First-principles data

reaction SiHCl2* → SiCl2* + H* on tetragonal WSi2(112)
functional: non-spin-polarized r²SCAN+rVV10//rev-vdW-DF2 in VASP
remark: the same calculation in rev-vdW-DF2 missed its lab check; these minima needn't be the lowest
intrinsic forward barrier from the minimum immediately before the transition state: 0.589 eV
reverse barrier from the local minimum just after the transition state: 0.841 eV

Ag at the coincidence interface of Cu(111) with Ta-terminated WC-type TaN(0001), one solute atom per 0.66 nm², matched at 4:3 surface cells, rotated by 30°, TaN strained by -0.6% and -0.6%
functional: PBEsol
remark: the same calculation in r2SCAN missed its lab check; an idealized interface, with no sites tried inside the TaN; the conductor would break within itself first
solute-induced change in the work of separation per solute atom in the Rice-Wang model, solute on the TaN side after fracture (negative = embrittling): -0.74 eV

[CoCl2(H2O)4]⁺ + Cl⁻ ⇌ [CoCl3(H2O)3] + H2O in water
functional: PBE0-D3(BJ)/SMD//B3LYP-D4 with no outer waters
remark: the same calculation in ωB97M-V/SMD missed its lab check; the method's mean absolute error on like measurements is 8.8 log units; a closed shell was kept, though an open one is lower
log10 of the stability constant at 25 °C: 10.2

NiSi (nickel monosilicide) (No. 62), randomly located oxygen interstitial defects (O_i), 12.0 for every 100 atomic sites of the perfect crystal
functional: PBEsol
remark: a cell changed shape, which a film might not allow; not fully relaxed
typical nearest-neighbour O–O separation: 3.03 Å
typical dNN(O→Ni): 2.02 Å
typical dNN(O→Si): 1.70 Å
typical nearest-neighbour Ni–Ni separation: 2.52 Å
typical dNN(Ni→Si): 2.24 Å
typical nearest-neighbour Si–Si separation: 2.67 Å

bare (0001) surface of α-Al2O3, surface O atom (bonded to 2 Al, and to Mo of the adsorbate; 0.1 Å below the adsorbate-free surface's top heavy atom) beside the adsorbed product of the step MoCl5 → MoCl4* + Cl*, adsorbate coverage of 0.73 per nm²
functional: PBEsol ΔSCF on r²SCAN+rVV10 geometries
remark: its lab check passed, but had no case like this; the product may have lower forms
EB(O 1s) (adsorbate-free surface E_vac = 0, calibrated to one experimental line): 535.76 eV
O 1s BE shift from the substrate signal: 0.29 eV

polar orthorhombic (Pca21) ZrO2 with Sn on 6.25% of the cation sites and uncompensated vacancies on 1.56% of the O sites, stress-free, one quasi-random Zr30Sn2O63 cell
functional: r²SCAN+rVV10
remark: not checked against measurements
K_VRH: 190 GPa
GH: 101 GPa

amorphous In-Ga-Zn oxide (In:Ga:Zn = 5:1:3), In atom (with a share of the trapped electrons; neighbours O at 2.12, 2.14 and 2.30 Å; nearest metal Ga at 2.71 Å; 2.6 Å from the defect) at an O vacancy holding one H (charge -1; as H on metal; the missing O was bonded to 1 Ga and 2 Zn; nearest metals Zn at 2.0 Å, Zn at 2.0 Å, Ga at 2.1 Å, In at 2.6 Å and Ga at 3.3 Å)
functional: r²SCAN ΔSCF
remark: not checked against measurements; a learned potential made the glass; metals trap two of the electrons, and in HSE06 such forms are almost never as stable as charge +1; without the cell's charged background, about 0.2 eV higher per unit of positive charge
EB(In 3d) − ⟨EB(In 3d, defect-free film)⟩: -0.10 eV

adsorbate-free Cu(111) against model SiOCH (methylated a-SiO2, 2.8 Si-bound CH3 and 1.4 OH per square nanometre), initial uptake of bis(cyclopentadienyl)ruthenium after the inhibitor butanethiol (100 Pa; a full layer wherever it stays), 10 Pa precursor partial pressure
functional: transition-state theory on r²SCAN+rVV10 (no better than guessing on published processes)
remark: this method missed its lab check on sticking probabilities; first steps on ideal surfaces, not a film's selectivity; one patch of a glass that a learned potential made; the slab may have a lower form; this approach missed its lab check on selectivity; uptake on Cu(111) is rough; uptake on SiOCH may be too low
decadic logarithm of the uptake rate ratio r(Cu(111))/r(SiOCH) at 150 °C: -32.4
decadic logarithm of the uptake rate ratio r(Cu(111))/r(SiOCH) at 250 °C: -27.0

the reaction C2H5* → CH3CH* + H* on Pt(111)
functional: RPBE//rev-vdW-DF2
remark: not checked against measurements
reaction energy for separately adsorbed reactants and products: 0.19 eV

amorphous Si3N4 with F and NH surface densities of 4.3 and 4.3 nm⁻², respectively, reaction Ru(tmm)(CO)3 → RuC7H6O3* (in which the surface's Si-N bond parts; Ru(tmm)(CO)3 = tricarbonyl(trimethylenemethane)ruthenium), slab cell with a surface area of 1.16 nm²
functional: ωB97M-V//r²SCAN+rVV10
remark: r2SCAN+rVV10 missed its lab check on barriers; its edge-sharing tetrahedra may be unusually reactive; one patch of a glass that a learned potential made; the slab has a lower form
ETS − EIS, with the adsorbed state as initial state (IS): 2.23 eV
transition-state energy relative to the separated reactants: 1.50 eV

dissociation of Mo(CO)6* into Mo(CO)5* and CO* on the Mo(110) surface precovered with CO at 4.6 nm⁻², lateral cell area: 1.75 nm²
functional: r²SCAN+rVV10//rev-vdW-DF2
remark: the same calculation in rev-vdW-DF2 missed its lab check on clean surfaces' barriers; the barrier may be too high, as the path starts above the reactants' lowest state
activation energy (Ea) relative to the adsorbed reactant state: 0.42 eV
Ea,app (from the gas-phase reactant): -4.36 eV
ΔΔE_TS (covered − clean, each vs. gas phase): 0.79 eV

*CCHCHCC → *CHCHC + *C2 on the Al-terminated (100) facet of RuAl
functional: r²SCAN+rVV10//rev-vdW-DF2
remark: the same calculation in rev-vdW-DF2 missed its lab check
activation energy (Ea) relative to the adsorbed reactant state: 1.00 eV

peroxide O-O bond arising from self-trapping of holes (net charge +2) in low-density InGaZnO4 glass (ρ = 4.75 g·cm⁻³), on atoms within a few Å of an O site at the VBM, initial bond lengths O–Zn 2.00, 2.07, 2.18 Å and O–In 2.20 Å
functional: DD-PBE0
remark: a learned potential made the glass; not checked against measurements, and a related check on crystals missed; one site in one model
transition level ε(2+/0) measured down from the CBM: 2.70 eV
transition level ε(2+/0) measured from the VBM: 1.44 eV

3C-silicon carbide, Se atom occupying a C lattice site, net charge +1, 1 unpaired e⁻, 1E20 defects/cc, free-carrier scattering omitted
functional: PBEsol (partly with r²SCAN force constants) + T-matrix and Boltzmann transport
remark: the same calculation in r2SCAN missed its lab check on dopants that give free carriers; the defect's scattering is probably a little low; leaves out scattering by the defect's spin or reorientation; may not be converged in the phonon mesh
drop in κ_lat at room temperature: 59 %
added lattice thermal resistivity Δ(1/κL) at room temperature: 3.0 m K/kW

In2O3 in the amorphous state, O atom (bonded to 3 In at 2.10 to 2.19 Å), sample 2, generated by quenching, no defect introduced
functional: HSE06 on r²SCAN geometries
remark: such values missed their lab check; a learned potential made the glass
oxygen-17 quadrupolar coupling C_Q: 4.28 MHz

Ru (10-10), bare, (dimethylamino)trimethylsilane adsorbed, slab cell with a surface area of 0.92 nm²
functional: r²SCAN+rVV10
remark: r2SCAN+rVV10's magnetism here may be an artefact
molecular adsorption energy (negative if bound): -1.87 eV